Computed values

formula & case & theory & remark & result \\
\hline
hydrolysis of the Si-Si bond in SiF$_{3}$-Si(OH)$_{3}$ (a cluster model of silicon) in aqueous solution & 3 further explicit waters, in pure water, associative path & PBE0-D3(BJ)/SMD//B3LYP-D4 & this method missed its lab check & Gibbs energy of the reactant complex relative to the separated reactants (25 °C) -3.6 kJ/mol; Gibbs energy of the first transition state relative to the separated reactants (Si-O forms and 2 H transfers, 25 °C) 35.0 kJ/mol; Gibbs energy of the intermediate relative to the separated reactants (adduct, 25 °C) 8.3 kJ/mol; Gibbs energy of the second transition state relative to the separated reactants (Si-Si breaks and H transfer, 25 °C) 89.6 kJ/mol; Gibbs energy of the product complex relative to the separated reactants (25 °C) -106.3 kJ/mol \\
In(OH)$_{2}$(H$_{2}$O)-PH$_{2}$ + H$_{2}$O$_{2}$ reaction in water (In–P bond oxidation, cluster model of InP) & 1 further explicit water, etchant at 1 mol/L, multistep oxidation & DLPNO-CCSD(T)/CBS//B3LYP-D4 plus ωB97M-V/SMD solvation & this method missed its lab check; includes the metal's uptake of water; the metal may hold too few waters & Gibbs energy of the reactant complex relative to the separated reactants (25 °C) 4.4 kJ/mol; Gibbs energy of the first transition state relative to the separated reactants (P-O forms, O-O breaks and H transfer, 25 °C) 99.5 kJ/mol; Gibbs energy of the first intermediate relative to the separated reactants (with the bond whole and no new group other than water on the metal after the oxidant has split, 25 °C) -315.4 kJ/mol; Gibbs energy of the second transition state relative to the separated reactants (In-O forms, 25 °C) -307.5 kJ/mol; Gibbs energy of the second intermediate relative to the separated reactants (with the bond whole and a new group other than water on the metal after the oxidant has split, 25 °C) -316.5 kJ/mol; Gibbs energy of the third intermediate relative to the separated reactants (with the bond whole and a new group other than water on the metal after the oxidant has split, 25 °C) -293.1 kJ/mol \\
H$_{3}$PO$_{4}$ attack on cyclic SiF$_{2}$O(SiH$_{2}$O) (a molecular model of strained SiO$_{2}$) in aqueous solution with cleavage of the Si–O bond at SiF$_{2}$-O & 3 further explicit waters, etchant at 1 mol/L, associative path & r2SCAN-D4/SMD//B3LYP-D4 & this method missed its lab check & Gibbs energy of the reactant complex relative to the separated reactants (25 °C) 17.3 kJ/mol; Gibbs energy of the first intermediate relative to the separated reactants (adduct, 25 °C) -17.6 kJ/mol; Gibbs energy of the second transition state relative to the separated reactants (2 H transfers, 25 °C) -20.8 kJ/mol; Gibbs energy of the second intermediate relative to the separated reactants (adduct, 25 °C) -38.0 kJ/mol; Gibbs energy of the third transition state relative to the separated reactants (Si-O forms and H transfer, 25 °C) 9.7 kJ/mol; Gibbs energy of the third intermediate relative to the separated reactants (adduct, 25 °C) -24.9 kJ/mol \\
Si(OH)$_{3}$-Ge(SiH$_{3}$)$_{3}$ + H$_{2}$O$_{2}$ reaction in water (Si–Ge bond oxidation, cluster model of SiGe) & 3 further explicit waters, etchant at 1 mol/L, multistep oxidation & LC-ωPBE-D3(BJ)/SMD//B3LYP-D4 & this method missed its lab check & Gibbs energy of the reactant complex relative to the separated reactants (25 °C) 22.1 kJ/mol; Gibbs energy of the intermediate relative to the separated reactants (adduct, 25 °C) 79.2 kJ/mol; Gibbs energy of the second transition state relative to the separated reactants (Ge-O forms, Si-Ge breaks, O-O breaks and 2 H transfers, 25 °C) 105.0 kJ/mol; Gibbs energy of the product complex relative to the separated reactants (25 °C) -425.7 kJ/mol \\
Ge-Si bond oxidation in an aqueous medium with HO$_{2}$⁻ as the oxidant (SiGe represented by a GeH$_{2}$(SiH$_{3}$)-SiH$_{3}$ cluster) & 4 further explicit waters, etchant at 1 mol/L, multistep oxidation & PBE0-D3(BJ)/SMD//B3LYP-D4 & this method missed its lab check & Gibbs energy of the reactant complex relative to the separated reactants (25 °C) 22.3 kJ/mol; Gibbs energy of the first transition state relative to the separated reactants (Si-O forms, 25 °C) 35.2 kJ/mol; Gibbs energy of the first intermediate relative to the separated reactants (with the bond whole, 25 °C) 25.1 kJ/mol; Gibbs energy of the second transition state relative to the separated reactants (Ge-Si breaks, 25 °C) 50.7 kJ/mol; Gibbs energy of the second intermediate relative to the separated reactants (with the bond broken and nothing in its place, 25 °C) 25.4 kJ/mol; Gibbs energy of the third transition state relative to the separated reactants (Ge-O forms, O-O breaks and H transfer, 25 °C) 50.8 kJ/mol \\
the aqueous cleavage of the Ge-O bond of Ge(OGeH3)(OH)2-OGeH3 (a cluster model of GeO2) by H3PO4 & 3 further explicit waters, etchant at 1 mol/L, associative path & ωB97M-V/C-PCM//B3LYP-D4 & this method missed its lab check & Gibbs energy of the reactant complex relative to the separated reactants (25 °C) 2.5 kJ/mol; Gibbs energy of the first intermediate relative to the separated reactants (adduct, 25 °C) 11.5 kJ/mol; Gibbs energy of the second intermediate relative to the separated reactants (adduct, 25 °C) 19.5 kJ/mol; Gibbs energy of the second transition state relative to the separated reactants (Ge-O breaks, 25 °C) 25.1 kJ/mol; Gibbs energy of the product complex relative to the separated reactants (25 °C) 13.4 kJ/mol \\
HF-mediated Si–N bond cleavage in the Si(NH$_{2}$)$_{3}$-NH$_{2}$ cluster model of SiN_x in water & 1 further explicit water, etchant at 1 mol/L, associative path & r2SCAN-D4/SMD//B3LYP-D4 & this method missed its lab check & Gibbs energy of the reactant complex relative to the separated reactants (25 °C) -7.9 kJ/mol; Gibbs energy of the first transition state relative to the separated reactants (Si-F forms, 25 °C) 9.8 kJ/mol; Gibbs energy of the first intermediate relative to the separated reactants (adduct, 25 °C) -55.9 kJ/mol; Gibbs energy of the second intermediate relative to the separated reactants (adduct, 25 °C) -55.8 kJ/mol; Gibbs energy of the second transition state relative to the separated reactants (Si-N breaks, 25 °C) -37.6 kJ/mol; Gibbs energy of the product complex relative to the separated reactants (25 °C) -101.7 kJ/mol \\
Si-Ge bond oxidation in an aqueous medium with HO$_{2}$⁻ as the oxidant (SiGe represented by a Si(OH)$_{3}$-Ge(GeH$_{3}$)$_{3}$ cluster) & 3 further explicit waters, etchant at 1 mol/L, multistep oxidation & ωB97M-V/SMD//B3LYP-D4 & this method missed its lab check; a structure keeps a stray imaginary mode & Gibbs energy of the reactant complex relative to the separated reactants (25 °C) -20.3 kJ/mol \\